Calculated properties

bare TiN(100), surface Ti atom (bonded to 5 N, and to 2 C of the adsorbate; 0.3 Å above the adsorbate-free surface's top heavy atom) beside intact adsorbed RuCpEt(CO)2, coverage 0.86 per nm² by RPBE ΔSCF on r2SCAN+rVV10 geometries (remark: its lab check passed, but had no case like this; its calibration, in a metal, may not carry over) → core-level Ti 2p3/2 binding energy (from the Fermi level, calibrated to one measured line) 454.89 eV
bare C54-TiSi2(001), surface Ti atom (bonded to 8 Si, and to O of the adsorbate; level with the adsorbate-free surface's top heavy atom; one of 2 alike) beside intact adsorbed SO2, coverage 0.64 per nm² by PBEsol ΔSCF on r2SCAN+rVV10 geometries (remark: its lab check passed, but had no case like this; the thin slab distorts; the surface is metastable, as it has a lower form; its calibration, in a metal, may not carry over; at best metastable, as a reacted form is lower) → core-level Ti 2p3/2 binding energy (from the Fermi level, calibrated to one measured line) 453.87 eV
hydroxylated anatase TiO₂(001) surface (4.7 terminal OH/nm²), surface Ti atom (bonded to 5 O, and to N of the adsorbate; 1.4 Å below the adsorbate-free surface's top heavy atom) beside intact adsorbed HfCp(NMe2)3, coverage 0.78 × 10¹⁴ cm⁻² by HSE06 ΔSCF on r2SCAN+rVV10 geometries (remark: its lab check passed, but had no case like this; the real surface's full reconstruction is left out; its calibration, in a metal, may not carry over; at best metastable, as a reacted form is lower; less sure, as electrons probably drifted into a level that the hole pulls down; less sure for a transition metal in a compound) → core-level Ti 2p3/2 binding energy (from the vacuum level of the adsorbate-free surface, calibrated to one measured line) 463.55 eV
uncovered (0001) face of titanium, surface Ti atom (bonded to H and 9 Ti; level with the adsorbate-free surface's top heavy atom; one of 2 alike) beside reacted EtSH (split into C2H5S (on Ti) and H (on Ti)), coverage 0.84 × 10¹⁴ cm⁻² by RPBE ΔSCF on r2SCAN+rVV10 geometries (remark: its lab check passed, but had no case like this; other products may be lower) → core-level Ti 2p3/2 binding energy (from the Fermi level, calibrated to one measured line) 453.66 eV, core-level Ti 2p3/2 binding-energy shift (relative to the substrate's own line) -0.07 eV